a-InGaZnO4 obtained at a quenching rate of 3 K ps⁻¹, O atom (bonded to 3 In and 1 Ga; 2.84 Å from the defect) at an O vacancy (charge +2; the missing O was bonded to 1 In, 1 Ga and 1 Zn; nearest metals Ga at 2.2 Å, In at 2.3 Å, Zn at 2.3 Å, Zn at 2.7 Å and Zn at 3.2 Å) by LAK on r²SCAN geometries (remark: such values missed their lab check; a learned potential made the glass) -> ¹⁷O quadrupole coupling C_Q (eQV_zz/h) -2.33 MHz